Simulation summary

We ran r2SCAN+rVV10 on Ba3AlP3 [Cmce] (at 300 K) and found that its lattice thermal conductivity within one 100 nm grain (a) is 1.0 W/(m K), its lattice thermal conductivity within one 100 nm grain (b) is 1.1 W/(m K) and its lattice thermal conductivity within one 100 nm grain (c) is 1.0 W/(m K).

We ran r2SCAN on Pt3CrO8 [P63mc, no. 186] and found that its volume is 12 Å³/atom.